Simulation summary

crystal	functional	remark	result
Pb_Se defect in a free-standing 2H-WSe<sub>2</sub> monolayer	rev-vdW-DF2	a lower bound, as the guest's own compounds aren't counted; not checked against measurements	ΔE<sub>f</sub>, neutral charge state, W-rich, Pb supplied by fcc Pb 2.16 eV; ΔE<sub>f</sub>, neutral charge state, Se-rich, Pb supplied by fcc Pb 2.90 eV
vacancy of Mo in free-standing monolayer MoS2 (2H) under 2% biaxial compression	rev-vdW-DF2	not checked against measurements	formation energy of the neutral defect relative to bulk bcc Mo 7.10 eV; E<sub>f</sub> (q = 0, Mo-rich) 7.10 eV; E<sub>f</sub> (q = 0, S-rich) 4.46 eV
single H atom adsorbed on a suspended 2H-MoSe<sub>2</sub> monolayer	rev-vdW-DF2	the same atoms are lower as another defect; not checked against measurements	formation energy for charge state q = 0, with H<sub>2</sub> gas as the source 1.76 eV
NH on S's site in free-standing monolayer 2H-WS2	HSE06	not checked against measurements	formation energy when neutral (from N2 gas, H2 gas and α-S) 0.13 eV
Cr_Mo–V_Te complex in free-standing monolayer 2H-MoTe<sub>2</sub>	rev-vdW-DF2	not checked against measurements	formation energy when neutral (from bcc Cr, bcc Mo and solid Te) 2.99 eV